Simulation summary

SOGGA run on Ga2AlN2As (P3m1) (remark: without LO-TO splitting) finished: highest phonon wavenumber at q = 0 (without LO–TO splitting) = 640 cm^-1
r2SCAN+rVV10 run on CoAsS4 (C2/m) finished: heat of formation = -0.36 eV atom⁻¹
PET-MAD-S 1.6 (machine-learned potential) run on LiCaSb (P4/nmm) (remark: without LO-TO splitting) finished: highest phonon wavenumber at q = 0 (without LO–TO splitting) = 366 cm^-1
DFT-PBEsol run on Ti3RuZn2 (P4/mmm) finished: lattice parameter a = 3.079 Å, unit-cell parameter c = 9.261 Å, mass per unit volume = 7.100 g/cc, mean nearest-neighbour (NN) spacing = 2.660 Å, mean interatomic distance between zinc and its 8 nearest neighbouring atoms = 2.686 Å